Calculated properties

Compound & Case & Method & Remark & Energy of the proposed path's top relative to the gas-phase reactant [eV] \\
\hline
reaction Rh(CH2CHCHCH2)(Cp)* → Rh(CH2CHCHCH2)* + (Cp)* on Rh(111) precovered with 1.9 (Cp) per nm² & 1.57 nm² cell & RPBE//rev-vdW-DF2 & no saddle, as the path falls straight to the products; the top lies below the separated reactants or products & 1.31 \\
Si$_2$H$_6$(ads) → SiH$_3$SiH$_2$(ads) + H(ads) on NbSi$_2$(10-12) (Si termination, I precoverage 5.2 nm⁻²) & 1.53 nm² cell & rev-vdW-DF2 & this method missed its lab check on clean surfaces' barriers; the layer rearranges into a higher form than its reference, and a lower one may exist; any barrier to entering the layer is left out; no saddle, as the path falls straight to the products; the top lies below the separated reactants or products & -0.47 \\